Crystal; System; Functional; Remark; Work of cleaving inside the Cu, leaving its interfacial layer attached [J/m²]
coincidence interface of Cu(111) with Ta-terminated WC-type TaN(0001); domain-matched at 4:3 surface unit cells, 30° twist, TaN carrying strains of -0.6% and -0.6%; r2SCAN+rVV10; "not checked against measurements; an idealized interface"; 3.70
coincidence interface of Cu(111) with Ti(0001); near-coincidence match 4:3, rotated through 30°, Ti layer strained in plane by -0.6% and -0.6%; DFT-PBEsol; "not checked against measurements; an idealized interface"; 3.06
coincidence interface of Cu(111) with Ti-terminated TiN(111); domain-matched at 4:3 surface unit cells, 30° twist, TiN carrying strains of -2.4% and -2.4%; DFT (r2SCAN); "not checked against measurements; an idealized interface"; 3.00
coincidence interface of Cu(111) with W(110); near-coincidence match 10:8, rotated through 5.3°, W layer strained in plane by -0.3% and -2.3%; DFT (r2SCAN); "not checked against measurements; an idealized interface"; 3.18
the coincidence interface of Cu(111) with two sheets of graphene; matched at 12:13 surface cells, rotated by 16.1°, graphene strained by -1.5% and -1.5%; DFT (r2SCAN); "not checked against measurements; an idealized interface"; 2.72